First-principles data

- Ag3CoF7 in P1, No. 1: r2SCAN+U energy above the convex hull 12 meV per atom, theoretical density 5.69 g/cm^3